First-principles data

We ran transition-state theory with Eckart tunneling on CCSD(T)//ωB97X-D3(BJ) on the protolytic elimination of HCl from WO<sub>2</sub>Cl<sub>2</sub> + HBr to form WO<sub>2</sub>BrCl in the gas phase (remark: the same calculation in ωB97M-V missed its lab check on rates; its basis overbinds saddles with such heavy atoms, so the barrier is probably too low) and found that its log10 of the high-pressure-limit rate constant (cm³ molecule⁻¹ s⁻¹) at 100 °C is -20.7, its log10 of the high-pressure-limit rate constant (cm³ molecule⁻¹ s⁻¹) at 200 °C is -19.2, its log10 of the high-pressure-limit rate constant (cm³ molecule⁻¹ s⁻¹) at 300 °C is -18.1 and its log10 of the high-pressure-limit rate constant (cm³ molecule⁻¹ s⁻¹) at 400 °C is -17.4.